r²SCAN predicts that cubic ScMoFe$_{4}$ (F-43m) has a ΔH$_{f}$ of 0.06 eV/atom.